Within transition-state theory on RPBE//r²SCAN+rVV10, the reaction Si2H6(g) → Si2H5* + H* (dissociative adsorption) at neighbouring atoms of two dimers in one row (bare Ge and bare Ge) on adsorbate-free Ge(001)-(2×1) (2.56 nm² surface cell) (remark: r2SCAN+rVV10 missed its lab check on barriers) is found to have a log₁₀ of the rate of crossing the barrier from the gas, per free site, in s⁻¹, at p = 1 Torr and T = 300 °C of -5.6, a log₁₀ of the rate of crossing the barrier from the gas, per free site, in s⁻¹, at p = 1 Torr and T = 400 °C of -4.6 and a log₁₀ of the rate of crossing the barrier from the gas, per free site, in s⁻¹, at p = 1 Torr and T = 500 °C of -3.9.

Within transition-state theory on rev-vdW-DF2//r²SCAN+rVV10, the etch step (*O)SiF3 + HCl(g) → *OH + SiClF3(g) (HCl breaking the last Si-O back bond; once the site has reacted with 2 HF) on a-SiO2 (4.1 F/nm²) (scission of the 1.60 Å bond at the Si with starting bonds Si-F 1.56, 1.57, 1.57 Å and Si-O 1.60 Å, in-plane cell area 1.45 nm²) (remark: r2SCAN+rVV10 missed its lab check on barriers; one patch of a glass that a learned potential made; one site of one small amorphous model; the surface is metastable, as it has a lower form) is found to have a base-10 logarithm of the reaction rate in s⁻¹ per unoccupied site, starting from the gaseous reactant at 1 Torr and 25 °C of -16.9, a base-10 logarithm of the reaction rate in s⁻¹ per unoccupied site, starting from the gaseous reactant at 1 Torr and 250 °C of -8.9, a base-10 logarithm of the reaction rate in s⁻¹ per unoccupied site, starting from the gaseous reactant at 1 Torr and 600 °C of -4.5, a log10 of the elementary-step rate constant in s⁻¹ from the adsorbed state at T = 25 °C of -9.7 and a log10 of the elementary-step rate constant in s⁻¹ from the adsorbed state at T = 250 °C of -0.4.